First-principles data

compound	space group	system	method	remark	result
NiGe(BO$_{3}$)$_{2}$ (2-1-16)	R-3	-	r2SCAN+U+rVV10	-	surface formation energy 1.49 J m-2
Sb(TeO3)Cl	Pnma	-	HSE06	-	calculated energy gap 4.48 eV
rock-salt PbTe (100)	Fm-3m	-	the study of adsorption in HSE06+D4 (starting from r2SCAN+rVV10's structures)	at this coverage	ΔE$_{ads}$ of H (HSE06-D4) 1.48 eV
Dy$_{2}$Sc$_{3}$S$_{6}$	C2/m	-	r²SCAN	-	volume per atom 20.6 Å³/atom
K3Cu2Br6	I4/mmm	-	r²SCAN	-	Wulff shape elongation 1; Wulff shape flatness 1.13; degree of sphericity of the equilibrium crystal habit 0.93; contribution of {001} to the surface area of the equilibrium crystal shape (ECS) 26.3 %
SrPdIn	Pnma	-	r²SCAN	-	volume per atom 24.9 Å³/atom
Fe$_{2}$Co$_{3}$Al	P-3m1	-	r²SCAN	-	formation energy -0.34 eV atom⁻¹
HfZr3N2	P-3m1	dilute Sb solute	r²SCAN	-	solution energy of Sb relative to its pure element 1.11 eV; antimony solution energy E$_{sol}$ at saturation 3.04 eV; V(cell with one Sb solute) − V(pristine cell) 6.9 Å3
Cu$_{4}$FeS$_{4}$	I-42m	-	r²SCAN	-	volume per atom 16.6 Å³/atom
ZnBeTe$_{2}$	P-4m2	-	r2SCAN+rVV10	-	rigidity modulus 32 GPa; Young's modulus (Y) 81 GPa
Cu72SnSi23	P-6m2	-	r²SCAN	-	formation energy -0.04 eV atom⁻¹
Ti$_{2}$Nb$_{2}$C$_{3}$ (0001)	R-3m	sites: 1	RPA, on RPBE's structures	-	H adsorption energy (RPA) -1.25 eV